Computed values

compound  functional  remark  thermodynamic threshold (T = 0 K) [eV]
the gas-phase dissociative electron attachment e⁻ + NbOBr2 → NbBr2⁻ + O  PBE0-D3(BJ)//ωB97X-D3(BJ)  not checked against measurements; a ground state's spin is unsure  5.44
gas-phase dissociative ionization e⁻ + SnH2(NMe3) → SnH(NMe3) + H⁺ + 2 e⁻  B2GP-PLYP-D3(BJ)//ωB97X-D3(BJ)  not checked against measurements  16.26
electron-impact ion-pair formation from gas-phase NH2I giving NH2⁺ and I⁻  r²SCAN-D4//ωB97X-D3(BJ)  not checked against measurements  9.78
electron-attachment-induced cleavage of vapor-phase SiFClBrI into neutral SiFClBr and the atomic iodine anion  CCSD(T)//ωB97X-D3(BJ)  not checked against measurements  0.18
gas-phase EI fragmentation pathway GeCl4 + e⁻ → GeCl3 + Cl⁺ + 2e⁻  r²SCAN-D4//ωB97X-D3(BJ)  not checked against measurements  16.71
O⁻ + Si channel in DEA to gaseous SiO  r²SCAN-D4//ωB97X-D3(BJ)  not checked against measurements  6.55
gas-phase ion-pair formation e⁻ + Te(iPr) → Te⁻ + iPr⁺ + e⁻  ωB97M-V//ωB97X-D3(BJ)  not checked against measurements; a structure keeps a stray imaginary mode  7.39
gas-phase dissociative ionization e⁻ + GeMe3(OAc) → GeMe2(OAc)⁺ + CH3 + 2 e⁻  r²SCAN-D4//ωB97X-D3(BJ)  not checked against measurements  8.92
gas-phase dissociative ionization e⁻ + AsH(tBu) → As(tBu)⁺ (rearranged) + H + 2 e⁻  PBE0-D3(BJ)//ωB97X-D3(BJ)  not checked against measurements  10.58
gas-phase ion-pair formation e⁻ + V(O)Me → VMe⁺ + O⁻ + e⁻  B2GP-PLYP-D3(BJ)//ωB97X-D3(BJ)  not checked against measurements; a structure keeps a stray imaginary mode  11.88
gas-phase EI fragmentation pathway IrH(CO)4 + e⁻ → [IrH(CO)3]⁺ + CO + 2e⁻  PBE0-D3(BJ)//ωB97X-D3(BJ)  not checked against measurements  9.94
gas-phase dissociative electron attachment e⁻ + AlEt3 → AlEt2 + C2H5⁻  B2GP-PLYP-D3(BJ)//ωB97X-D3(BJ)  not checked against measurements  3.54
gas-phase ion-pair formation e⁻ + AlF3(SMe2) → AlF2(SMe2)⁺ + F⁻ + e⁻  PBE0-D3(BJ)//ωB97X-D3(BJ)  not checked against measurements  9.72
the gas-phase dissociative ionization e⁻ + IrFCl3 → IrCl3⁺ + F + 2 e⁻  CCSD(T)//ωB97X-D3(BJ)  not checked against measurements; a ground state's spin is unsure  12.53
gas-phase electron-impact dissociative ionization Ni(CO)3(OH2) + e⁻ → H2O⁺ + Ni(CO)3 + 2e⁻  r²SCAN-D4//ωB97X-D3(BJ)  not checked against measurements  12.72
gas-phase ion-pair formation e⁻ + Ir(allyl)(CO) → Ir(CO)⁻ + allyl⁺ + e⁻  B2GP-PLYP-D3(BJ)//ωB97X-D3(BJ)  not checked against measurements  9.63